Relaxed structures from a DFT study of an O vacancy near the interface of amorphous HfO2 on monolayer WSe2

They can include metastable forms and reference structures, such as a clean host or a free molecule. Learned potentials proposed many of the starting structures, and made any amorphous part.

A periodic cell (H8Hf50O103Se32W16, charge +1, net moment 1 μB), relaxed in r2SCAN+rVV10:
209
Lattice="13.1978 0 0 0 11.4296 0 0 0 20.1295" pbc="T T T"
Se 5.285 0.7 1.499
Se 6.944 3.503 1.522
Se 10.299 3.502 1.538
Se 5.249 6.378 1.542
Se 8.61 6.401 1.509
Se 1.989 0.631 1.621
Se 8.617 0.64 1.551
Se 11.923 0.666 1.572
Se 0.355 3.504 1.573
Se 3.616 3.48 1.602
Se 1.989 6.369 1.588
Se 11.922 6.361 1.556
Se 0.347 9.225 1.57
Se 10.284 9.244 1.553
Se 3.602 9.283 1.607
Se 6.97 9.277 1.563
W 5.303 2.526 3.228
W 8.633 2.564 3.177
W 11.906 2.558 3.246
W 0.341 5.409 3.243
W 3.637 5.414 3.232
W 6.953 5.443 3.161
W 10.254 5.417 3.192
W 1.975 8.275 3.249
W 5.287 8.303 3.191
W 8.632 8.291 3.197
W 11.901 8.264 3.23
W 10.283 11.133 3.229
W 6.894 11.203 3.22
W 1.972 2.543 3.266
W 0.322 11.11 3.267
W 3.723 11.187 3.258
Se 7.006 3.526 4.813
Se 5.313 6.39 4.826
Se 8.593 6.378 4.842
Se 2.005 0.627 4.923
Se 8.608 0.675 4.87
Se 11.892 0.663 4.933
Se 0.33 3.519 4.928
Se 3.633 3.502 4.893
Se 10.236 3.528 4.874
Se 1.985 6.368 4.9
Se 11.875 6.36 4.899
Se 0.334 9.203 4.923
Se 3.66 9.239 4.892
Se 6.955 9.248 4.854
Se 10.251 9.228 4.896
Se 5.348 0.725 5.008
H 6.048 6.633 6.956
O 5.528 3.657 7.198
H 2.897 5.286 7.151
H 8.313 7.211 7.341
H 0.463 0.157 7.524
O 3.51 5.854 7.639
Hf 5.798 1.812 7.812
O 1.044 2.005 7.762
O 0.252 10.683 7.801
O 10.932 2.405 7.889
O 6.114 6.491 7.916
O 8.298 7.855 8.066
O 3.519 8.977 8.071
O 7.408 0.824 8.272
O 4.153 0.783 8.411
O 13.106 4.884 8.546
O 0.915 7.643 8.474
Hf 12.713 2.975 8.584
Hf 5.079 4.768 8.716
Hf 2.844 7.327 8.879
O 11.796 8.555 8.902
O 10.595 6.25 8.96
Hf 2.459 1.883 9.111
O 3.266 3.817 9.215
Hf 0.366 9.504 9.304
O 5.884 9.787 9.268
Hf 6.573 7.912 9.398
Hf 9.923 8.11 9.39
Hf 3.865 10.368 9.376
Hf 9.998 2.034 9.531
Hf 12.614 6.554 9.463
O 5.81 2.812 9.565
O 8.746 3.707 9.588
O 2.07 0.004 9.836
O 9.795 11.285 9.799
O 4.611 6.948 9.938
Hf 7.734 11.154 9.901
O 8.249 9.181 10.023
O 11.864 1.28 10.206
O 0.865 2.814 10.21
O 6.397 5.262 10.267
O 11.261 3.56 10.384
O 2.304 9.027 10.369
O 1.97 6.172 10.527
Hf 9.876 5.126 10.614
O 8.252 1.47 10.903
O 8.963 6.98 10.915
Hf 7.167 3.351 10.989
O 0.023 7.944 11.022
O 13.01 10.526 11.037
Hf 2.328 4.227 11.058
O 3.18 2.117 11.154
O 11.622 6.051 11.298
O 10.579 8.985 11.259
O 4.238 10.741 11.41
Hf 11.103 11.089 11.382
O 6.465 7.944 11.532
O 7.024 10.554 11.743
Hf 12.629 2.608 11.799
Hf 5.312 6.173 11.86
Hf 1.685 11.042 11.892
Hf 1.839 7.727 12.024
O 8.776 4.293 12.089
Hf 8.512 8.736 12.146
O 3.813 4.856 12.187
O 6.287 1.927 12.334
O 0.85 4.164 12.37
O 3.878 7.877 12.446
Hf 4.397 1.278 12.466
O 11.164 1.306 12.613
O 6.259 4.455 12.635
Hf 11.776 7.646 12.605
O 0.717 1.216 12.687
Hf 5.328 9.422 12.677
O 9.386 10.668 12.886
O 1.443 9.438 13.073
Hf 7.64 0.53 13.203
O 11.751 3.715 13.298
O 2.939 0.201 13.401
O 0.528 6.956 13.382
O 9.837 8.098 13.572
O 7.211 8.972 13.742
O 12.032 9.448 13.73
O 5.586 11.332 13.685
O 8.592 2.249 13.794
O 3.68 2.568 13.914
Hf 7.884 4.248 13.937
O 5.333 6.41 13.998
Hf 0.009 5.027 14.101
O 11.472 6.217 14.099
O 8.047 6.26 14.107
Hf 10.552 2.408 14.258
Hf 4.427 4.392 14.344
Hf 1.876 1.575 14.508
O 2.82 5.591 14.51
O 4.868 9.03 14.667
O 0.62 3.097 14.815
Hf 10.338 9.959 14.821
O 10.534 0.572 15.11
O 6.317 3.906 15.122
O 9.628 4.269 15.145
Hf 6.699 7.575 15.137
Hf 0.405 9.378 15.147
O 7.67 0.04 15.171
Hf 9.804 6.494 15.196
Hf 3.566 7.299 15.223
O 1.203 11.278 15.448
Hf 5.612 10.774 15.65
O 2.227 8.684 15.72
O 10.211 8.314 16.041
O 11.471 2.621 16.119
O 13.149 5.164 16.097
O 11.98 10.183 16.174
O 5.24 7.065 16.395
O 2.293 2.111 16.456
O 4.26 3.998 16.475
O 7.991 6.846 16.488
O 13.164 7.86 16.598
O 6.049 1.168 16.746
O 6.667 9.387 16.666
O 3.993 11.118 16.847
O 8.129 2.879 16.919
Hf 0.217 3.234 16.909
O 2.976 6.565 17.018
O 9.575 10.666 16.979
Hf 11.413 0.588 17.067
Hf 8.245 0.8 17.068
Hf 6.195 3.41 17.107
O 10.256 5.83 17.1
Hf 10.1 3.748 17.289
Hf 1.929 0.166 17.422
O 0.073 1.206 17.59
Hf 12.421 6.181 17.815
Hf 1.735 7.995 17.786
Hf 10.594 9.009 17.922
O 9.965 1.657 17.966
Hf 3.205 3.168 18.051
O 6.449 5.151 18.082
O 11.925 4.137 18.152
Hf 4.713 6.461 18.222
O 1.369 9.936 18.229
O 1.41 3.809 18.341
Hf 8.107 6.432 18.389
Hf 5.029 0.568 18.521
O 7.29 0.052 18.647
O 5.185 2.646 18.689
O 8.793 8.421 18.689
Hf 6.958 9.44 18.67
O 3.07 1.19 18.791
O 0.825 6.631 18.841
O 11.386 7.532 18.835
O 11.539 10.667 18.764
O 9.005 4.602 18.943
O 6.41 7.489 18.934
O 3.614 8.069 18.903
O 3.593 4.989 19.135
H 12.429 10.545 19.13
H 4.082 8.91 19.165
O 5.154 10.112 19.175
H 2.675 5.308 19.263
H 8.525 4.021 19.551

A periodic cell (H8Hf50O103Se32W16), relaxed in r2SCAN+rVV10:
209
Lattice="13.1978 0 0 0 11.4296 0 0 0 20.1295" pbc="T T T"
Se 8.702 0.702 1.543
Se 7.017 3.551 1.533
Se 8.686 6.438 1.53
Se 2.054 0.692 1.611
Se 5.357 0.724 1.591
Se 11.994 0.706 1.585
Se 3.691 3.529 1.601
Se 10.366 3.55 1.55
Se 0.427 3.553 1.581
Se 2.059 6.421 1.59
Se 5.325 6.415 1.556
Se 11.999 6.409 1.571
Se 0.424 9.275 1.583
Se 3.686 9.313 1.599
Se 7.046 9.303 1.557
Se 10.352 9.287 1.563
W 5.377 2.631 3.243
W 8.694 2.613 3.196
W 3.695 5.451 3.238
W 7.027 5.47 3.179
W 10.335 5.462 3.206
W 5.366 8.349 3.199
W 8.69 8.339 3.209
W 11.977 8.313 3.241
W 7.048 11.204 3.222
W 10.336 11.186 3.237
W 2.054 2.593 3.273
W 11.978 2.606 3.253
W 0.416 5.459 3.252
W 2.068 8.327 3.257
W 0.418 11.169 3.275
W 3.717 11.191 3.274
Se 5.375 6.428 4.829
Se 8.67 6.418 4.848
Se 5.409 0.731 4.918
Se 8.69 0.726 4.889
Se 11.964 0.705 4.929
Se 0.408 3.567 4.933
Se 3.707 3.558 4.913
Se 7.066 3.585 4.853
Se 10.313 3.575 4.888
Se 2.057 6.418 4.909
Se 11.956 6.409 4.912
Se 0.415 9.256 4.932
Se 3.737 9.269 4.913
Se 7.029 9.284 4.872
Se 10.323 9.275 4.903
Se 2.065 0.691 4.951
H 5.981 6.654 6.995
O 5.491 3.544 7.287
H 8.412 7.149 7.31
H 2.718 5.373 7.42
H 0.32 0.233 7.617
O 3.451 5.936 7.706
O 0.853 2.021 7.778
O 10.866 2.464 7.846
O 0.098 10.735 7.804
O 6.135 6.385 7.913
O 8.355 7.803 8.02
Hf 5.897 1.748 8.107
O 3.521 9.149 8.134
O 4.006 0.968 8.184
O 7.811 1.095 8.321
O 13.131 4.962 8.429
O 0.949 7.682 8.497
Hf 12.576 3.103 8.648
Hf 5.003 4.746 8.732
O 10.625 6.257 8.936
O 11.83 8.544 8.904
Hf 2.339 1.867 9.046
Hf 2.898 7.508 8.966
Hf 9.657 1.774 9.211
O 3.163 3.821 9.193
Hf 0.388 9.555 9.304
Hf 4.198 10.609 9.291
Hf 9.944 8.13 9.374
O 5.903 9.417 9.376
Hf 12.652 6.578 9.483
Hf 6.769 7.568 9.528
O 8.76 3.59 9.608
O 5.745 2.91 9.711
O 9.681 11.124 9.719
Hf 7.484 11 9.828
O 2.099 11.392 9.771
O 4.553 6.829 9.999
O 8.217 9.094 10.023
O 0.787 2.781 10.231
O 6.451 5.346 10.246
O 11.482 1.389 10.286
O 11.503 3.813 10.392
Hf 9.911 5.082 10.549
O 2.205 9.009 10.467
O 1.864 6.172 10.568
O 8.811 6.92 10.755
O 8.199 1.355 11
Hf 7.214 3.312 11.042
Hf 2.258 4.213 11.042
O 12.937 10.638 10.977
O 3.138 2.076 11.103
O 13.16 7.989 11.065
O 11.493 6.176 11.319
O 10.521 8.963 11.258
Hf 10.979 11.112 11.349
O 4.227 10.723 11.377
O 6.449 7.854 11.657
O 7.018 10.467 11.744
Hf 12.538 2.615 11.808
Hf 1.679 11.048 11.819
Hf 5.252 6.131 11.873
Hf 1.781 7.728 12.04
O 8.801 4.311 12.074
Hf 8.467 8.715 12.131
O 3.772 4.78 12.193
Hf 4.385 1.254 12.382
O 6.257 1.964 12.39
O 0.789 4.184 12.378
O 3.821 7.841 12.482
O 6.269 4.457 12.621
Hf 11.738 7.677 12.62
Hf 5.285 9.382 12.645
O 0.747 1.252 12.66
O 11.245 1.205 12.791
O 9.371 10.672 12.881
Hf 7.617 0.539 13.106
O 1.362 9.486 13.089
O 2.936 0.185 13.346
O 11.712 3.707 13.335
O 0.487 6.985 13.444
O 9.794 8.079 13.549
O 5.583 11.31 13.632
O 11.952 9.507 13.702
O 8.58 2.253 13.769
O 7.183 8.979 13.769
O 3.677 2.531 13.887
Hf 7.899 4.252 13.921
O 5.287 6.367 14.023
Hf 13.179 5.035 14.114
O 11.453 6.216 14.124
O 8.036 6.258 14.08
Hf 10.525 2.38 14.294
Hf 4.423 4.348 14.337
Hf 1.882 1.577 14.441
O 2.814 5.539 14.552
O 4.817 9.012 14.655
O 0.646 3.124 14.826
Hf 10.276 10.027 14.796
O 6.335 3.914 15.112
Hf 6.678 7.549 15.103
Hf 0.373 9.46 15.057
O 7.699 11.387 15.11
O 9.625 4.27 15.155
Hf 9.787 6.513 15.176
Hf 3.536 7.262 15.226
O 10.196 0.646 15.358
O 1.25 11.269 15.427
Hf 5.662 10.745 15.575
O 2.061 8.556 15.711
O 10.182 8.369 15.974
O 11.952 10.346 16.037
O 11.511 2.598 16.127
O 13.157 5.206 16.136
O 2.308 2.105 16.44
O 5.226 7.081 16.398
O 4.289 3.955 16.462
O 7.985 6.831 16.45
O 6.712 9.355 16.612
O 6.093 1.156 16.653
O 12.909 8.034 16.821
O 4.039 11.09 16.813
Hf 8.338 0.786 16.942
O 8.173 2.86 16.892
Hf 0.257 3.235 16.895
Hf 6.241 3.411 17.091
O 10.253 5.848 17.101
O 2.978 6.588 17.058
Hf 11.42 0.589 17.186
O 9.63 10.613 17.242
Hf 10.122 3.739 17.285
Hf 1.981 0.18 17.396
O 0.116 1.21 17.604
Hf 1.707 8.014 17.793
Hf 10.824 8.922 17.832
Hf 12.402 6.142 17.902
O 9.998 1.704 18.037
Hf 3.253 3.147 18.032
O 6.47 5.155 18.072
O 11.939 4.114 18.177
Hf 4.76 6.507 18.23
O 1.461 3.807 18.333
Hf 8.181 6.446 18.343
O 1.415 9.966 18.261
Hf 5.11 0.528 18.427
O 7.329 0.082 18.554
O 8.895 8.372 18.628
Hf 7.12 9.459 18.567
O 5.247 2.607 18.667
O 11.8 10.548 18.726
O 3.135 1.169 18.768
O 9.03 4.593 18.941
O 0.842 6.635 18.866
O 6.48 7.522 18.91
O 3.624 8.118 18.899
H 12.751 10.414 18.905
O 11.311 7.418 18.956
O 3.657 4.987 19.117
H 4.128 8.95 19.127
H 2.731 5.296 19.203
O 5.287 10.11 19.16
H 8.509 4.004 19.504

A periodic cell (H8Hf50O103Se32W16, charge +1, net moment 1 μB), relaxed in r2SCAN+rVV10:
209
Lattice="13.1978 0 0 0 11.4296 0 0 0 20.1295" pbc="T T T"
Se 8.725 0.742 1.544
Se 7.039 3.59 1.534
Se 8.71 6.477 1.528
Se 2.076 0.732 1.615
Se 12.017 0.746 1.586
Se 5.38 0.763 1.595
Se 0.451 3.594 1.584
Se 3.713 3.568 1.607
Se 10.39 3.59 1.551
Se 12.024 6.449 1.573
Se 2.081 6.461 1.593
Se 5.345 6.455 1.557
Se 0.447 9.316 1.584
Se 7.069 9.344 1.557
Se 10.376 9.327 1.562
Se 3.707 9.353 1.599
W 5.402 2.67 3.246
W 8.718 2.653 3.197
W 3.717 5.493 3.241
W 7.051 5.511 3.177
W 10.358 5.503 3.206
W 5.389 8.39 3.199
W 8.713 8.378 3.208
W 11.999 8.353 3.242
W 7.072 11.244 3.224
W 10.359 11.226 3.237
W 2.074 2.633 3.277
W 12.001 2.646 3.254
W 0.438 5.499 3.256
W 2.091 8.368 3.259
W 0.441 11.208 3.277
W 3.74 11.23 3.276
Se 5.4 6.471 4.828
Se 8.693 6.459 4.847
Se 11.986 0.744 4.928
Se 5.433 0.771 4.925
Se 8.715 0.767 4.889
Se 0.428 3.607 4.936
Se 3.728 3.599 4.912
Se 7.092 3.629 4.851
Se 10.336 3.616 4.887
Se 11.977 6.45 4.914
Se 2.079 6.461 4.911
Se 0.437 9.295 4.932
Se 3.762 9.31 4.912
Se 7.053 9.322 4.87
Se 10.345 9.315 4.903
Se 2.088 0.729 4.952
H 6.024 6.565 6.982
O 5.52 3.486 7.286
H 2.807 5.24 7.302
H 8.372 7.185 7.301
H 0.298 0.203 7.601
O 3.487 5.825 7.665
O 0.886 2.011 7.781
O 10.877 2.457 7.831
O 0.088 10.71 7.819
O 6.163 6.331 7.914
O 8.315 7.828 8.023
Hf 5.863 1.72 8.065
O 3.477 9.004 8.068
O 4.054 0.787 8.303
O 7.752 1.031 8.301
O 13.136 4.951 8.412
O 0.906 7.653 8.48
Hf 12.589 3.094 8.632
Hf 5.034 4.704 8.747
O 10.591 6.24 8.915
Hf 2.838 7.355 8.904
O 11.802 8.526 8.906
Hf 2.345 1.835 9.067
Hf 9.657 1.763 9.175
O 3.191 3.764 9.207
Hf 0.364 9.526 9.313
O 5.873 9.508 9.288
Hf 3.97 10.396 9.345
Hf 9.916 8.114 9.375
Hf 12.61 6.555 9.463
Hf 6.702 7.622 9.49
O 8.761 3.56 9.601
O 5.752 2.832 9.699
O 9.661 11.102 9.695
O 2.026 11.36 9.793
Hf 7.535 11.003 9.87
O 4.563 6.816 9.952
O 8.185 9.087 10.035
O 0.786 2.741 10.226
O 11.429 1.398 10.278
O 6.426 5.278 10.257
O 11.527 3.84 10.377
O 2.299 8.986 10.374
Hf 9.897 5.073 10.543
O 1.885 6.148 10.545
O 8.806 6.907 10.761
O 8.209 1.328 10.987
O 13.187 7.997 11.029
O 12.899 10.637 10.986
O 3.103 2.025 11.126
Hf 7.208 3.286 11.05
Hf 2.255 4.188 11.051
O 11.474 6.204 11.296
O 10.503 8.967 11.252
O 4.223 10.691 11.405
Hf 10.948 11.115 11.356
O 6.423 7.853 11.611
Hf 12.511 2.627 11.805
O 7 10.459 11.757
Hf 5.252 6.109 11.871
Hf 1.609 11.101 11.861
Hf 1.798 7.744 12.013
O 8.793 4.293 12.064
Hf 8.458 8.676 12.14
O 3.769 4.766 12.182
Hf 4.368 1.226 12.412
O 6.246 1.921 12.364
O 0.782 4.172 12.367
O 3.823 7.825 12.466
O 6.26 4.426 12.628
Hf 11.749 7.687 12.614
O 0.706 1.269 12.7
Hf 5.279 9.364 12.672
O 11.22 1.216 12.778
O 9.356 10.663 12.886
Hf 7.609 0.518 13.136
O 1.355 9.487 13.057
O 11.713 3.712 13.338
O 2.904 0.185 13.37
O 0.514 6.965 13.395
O 9.805 8.069 13.542
O 11.954 9.503 13.713
O 5.567 11.297 13.658
O 8.559 2.247 13.767
O 7.17 8.946 13.759
O 3.68 2.525 13.898
Hf 7.894 4.254 13.925
O 5.288 6.36 14.007
Hf 13.192 5.039 14.117
O 11.475 6.232 14.116
O 8.039 6.262 14.067
Hf 10.512 2.387 14.298
Hf 4.426 4.341 14.357
Hf 1.88 1.588 14.48
O 2.811 5.526 14.554
O 4.807 8.997 14.672
O 0.65 3.137 14.837
Hf 10.266 10.031 14.812
O 6.339 3.934 15.128
O 9.625 4.269 15.141
Hf 6.676 7.532 15.119
Hf 0.36 9.463 15.084
O 7.694 11.365 15.122
Hf 9.796 6.511 15.169
Hf 3.525 7.25 15.235
O 10.195 0.653 15.349
O 1.24 11.271 15.447
Hf 5.644 10.734 15.604
O 2.055 8.551 15.704
O 10.177 8.366 15.973
O 11.943 10.35 16.046
O 11.507 2.604 16.126
O 13.158 5.217 16.137
O 5.222 7.038 16.393
O 2.309 2.107 16.455
O 4.29 3.948 16.469
O 7.992 6.809 16.45
O 6.699 9.337 16.62
O 6.09 1.152 16.662
O 12.91 8.048 16.815
O 4.029 11.09 16.832
O 8.173 2.865 16.888
Hf 0.252 3.246 16.908
Hf 8.332 0.789 16.95
Hf 6.244 3.419 17.107
O 10.272 5.842 17.084
O 2.971 6.588 17.066
Hf 11.417 0.597 17.189
O 9.624 10.613 17.218
Hf 10.121 3.743 17.288
Hf 1.972 0.185 17.42
O 0.111 1.22 17.614
Hf 1.705 8.02 17.799
Hf 10.814 8.926 17.836
Hf 12.398 6.145 17.902
O 9.992 1.703 18.038
Hf 3.253 3.154 18.048
O 6.468 5.158 18.089
O 11.939 4.117 18.182
Hf 4.756 6.511 18.242
O 1.461 3.817 18.338
O 1.405 9.968 18.27
Hf 5.108 0.537 18.445
Hf 8.175 6.45 18.354
O 7.331 0.083 18.56
O 8.89 8.379 18.623
Hf 7.115 9.463 18.581
O 5.249 2.614 18.678
O 11.78 10.557 18.73
O 3.134 1.178 18.782
O 9.034 4.603 18.939
O 0.835 6.647 18.869
O 11.3 7.418 18.949
O 6.478 7.525 18.914
O 3.625 8.13 18.892
H 12.726 10.425 18.932
O 3.655 4.994 19.126
H 4.125 8.961 19.129
H 2.729 5.303 19.217
O 5.284 10.117 19.168
H 8.526 4.016 19.517

A periodic cell (H8Hf50O103Se32W16, charge +2), relaxed in r2SCAN+rVV10:
209
Lattice="13.1978 0 0 0 11.4296 0 0 0 20.1295" pbc="T T T"
Se 7.002 3.547 1.549
Se 8.667 6.433 1.545
Se 2.043 0.682 1.632
Se 5.342 0.714 1.619
Se 8.681 0.689 1.559
Se 11.976 0.695 1.598
Se 0.411 3.544 1.593
Se 3.676 3.524 1.622
Se 10.349 3.541 1.56
Se 2.045 6.416 1.61
Se 5.313 6.417 1.58
Se 11.981 6.401 1.582
Se 0.408 9.268 1.597
Se 3.676 9.306 1.629
Se 7.025 9.294 1.583
Se 10.332 9.278 1.578
W 8.681 2.602 3.208
W 7.013 5.466 3.199
W 10.318 5.454 3.218
W 5.351 8.338 3.236
W 8.673 8.33 3.231
W 7.034 11.195 3.248
W 2.034 2.585 3.289
W 5.366 2.626 3.261
W 11.96 2.598 3.263
W 0.394 5.448 3.264
W 3.686 5.45 3.257
W 2.048 8.324 3.276
W 11.959 8.304 3.253
W 0.401 11.16 3.29
W 3.7 11.185 3.303
W 10.318 11.177 3.252
Se 5.397 0.73 4.947
Se 8.679 0.721 4.909
Se 11.945 0.698 4.94
Se 3.687 3.549 4.923
Se 0.384 3.559 4.946
Se 7.062 3.578 4.861
Se 10.297 3.566 4.898
Se 2.03 6.411 4.915
Se 5.367 6.414 4.866
Se 8.659 6.408 4.867
Se 11.936 6.401 4.924
Se 0.39 9.249 4.944
Se 3.712 9.262 4.947
Se 7.018 9.276 4.898
Se 10.309 9.267 4.919
Se 2.043 0.686 4.967
H 2.978 5.321 6.958
H 5.708 6.61 7.186
O 5.519 3.453 7.272
H 8.265 7.233 7.27
H 0.293 0.2 7.559
O 3.495 5.775 7.636
O 0.945 1.995 7.783
O 10.945 2.468 7.848
O 0.079 10.706 7.764
Hf 5.883 1.703 7.968
O 8.263 7.92 7.955
O 6.024 6.461 8.097
O 4.088 0.751 8.373
O 7.762 1.158 8.388
O 13.092 4.963 8.445
O 0.972 7.719 8.385
Hf 12.679 3.074 8.608
O 4.362 8.527 8.632
Hf 5.032 4.638 8.804
O 11.799 8.531 8.86
O 10.562 6.257 8.954
Hf 2.806 7.195 8.965
Hf 2.383 1.804 9.095
Hf 6.454 8.28 9.114
O 6.046 10.348 9.056
O 3.256 3.63 9.283
Hf 9.904 8.113 9.325
Hf 0.367 9.561 9.288
Hf 9.925 2.046 9.419
Hf 3.925 10.367 9.421
Hf 12.649 6.607 9.456
O 8.724 3.715 9.621
O 5.78 2.642 9.695
O 2.002 11.259 9.681
O 9.838 11.295 9.755
O 8.21 9.219 9.919
Hf 7.807 11.235 9.912
O 0.863 2.879 10.232
O 3.982 6.019 10.158
O 2.368 8.932 10.204
O 11.766 1.373 10.262
O 11.28 3.652 10.346
O 6.344 5.106 10.298
O 1.531 6.218 10.469
Hf 9.874 5.159 10.616
O 8.97 7.031 10.927
Hf 2.293 4.413 10.975
O 13.155 8.126 11.011
O 13.02 10.671 10.996
O 8.343 1.449 11.076
Hf 7.196 3.326 11.055
O 6.079 7.94 11.081
O 3.001 1.666 11.158
O 10.558 9.046 11.192
O 11.635 6.124 11.274
O 4.294 10.677 11.336
Hf 11.104 11.159 11.388
O 7.078 10.498 11.723
Hf 12.599 2.71 11.819
Hf 5.228 6.031 11.812
Hf 1.66 11.291 11.823
Hf 1.738 7.893 12.024
O 8.797 4.301 12.116
Hf 8.542 8.778 12.051
O 3.757 4.651 12.302
O 6.273 1.902 12.356
O 0.862 4.238 12.363
O 3.77 7.831 12.421
Hf 4.394 1.237 12.497
Hf 11.719 7.705 12.582
Hf 5.271 9.315 12.627
O 11.231 1.308 12.734
O 6.267 4.414 12.664
O 0.708 1.337 12.752
O 9.403 10.695 12.875
O 1.409 9.602 12.998
Hf 7.648 0.533 13.143
O 2.939 0.178 13.418
O 11.786 3.763 13.361
O 0.522 7.066 13.399
O 9.797 8.134 13.528
O 7.074 8.695 13.487
O 5.583 11.25 13.62
O 11.976 9.527 13.663
O 8.563 2.246 13.839
O 5.253 6.366 13.942
O 3.73 2.504 13.969
Hf 7.888 4.237 13.966
Hf 0.064 5.09 14.126
O 8.061 6.233 14.101
O 11.491 6.269 14.089
Hf 10.542 2.437 14.295
Hf 4.398 4.372 14.387
Hf 1.914 1.602 14.537
O 2.752 5.544 14.576
O 4.819 8.978 14.645
Hf 10.276 10.047 14.815
O 0.717 3.184 14.856
O 9.666 4.277 15.144
Hf 6.665 7.494 15.095
Hf 0.367 9.488 15.053
O 7.71 11.268 15.084
O 6.311 3.994 15.159
Hf 9.814 6.512 15.17
Hf 3.502 7.261 15.225
O 10.22 0.68 15.311
O 1.248 11.284 15.466
Hf 5.613 10.724 15.589
O 2.05 8.575 15.695
O 10.212 8.363 15.96
O 11.97 10.37 16.009
O 11.537 2.611 16.12
O 13.154 5.242 16.143
O 5.217 6.945 16.34
O 7.994 6.832 16.448
O 2.321 2.109 16.494
O 4.274 3.957 16.517
O 6.098 1.14 16.614
O 6.673 9.301 16.565
O 12.907 8.068 16.831
O 4.022 11.084 16.826
Hf 8.339 0.789 16.896
O 8.17 2.87 16.856
Hf 0.267 3.268 16.92
Hf 6.245 3.427 17.118
O 10.258 5.85 17.091
O 2.965 6.616 17.064
O 9.646 10.608 17.134
Hf 11.429 0.608 17.162
Hf 10.127 3.743 17.287
Hf 1.961 0.19 17.454
O 0.114 1.234 17.625
Hf 1.695 8.038 17.805
Hf 10.822 8.924 17.83
Hf 12.4 6.155 17.919
O 9.985 1.696 18.002
Hf 3.261 3.156 18.096
O 6.48 5.157 18.098
O 11.941 4.124 18.181
Hf 4.753 6.506 18.224
Hf 8.186 6.448 18.346
O 1.409 9.975 18.308
Hf 5.119 0.53 18.425
O 1.467 3.83 18.359
O 7.352 0.062 18.496
Hf 7.11 9.446 18.535
O 8.891 8.391 18.609
O 5.272 2.593 18.684
O 11.761 10.57 18.709
O 3.151 1.165 18.8
O 9.039 4.593 18.933
O 0.836 6.661 18.877
O 6.473 7.523 18.887
O 3.639 8.132 18.881
O 11.293 7.423 18.956
H 12.697 10.446 18.956
O 3.668 5.007 19.149
H 4.133 8.955 19.142
O 5.304 10.122 19.161
H 2.746 5.318 19.259
H 8.535 4.011 19.519
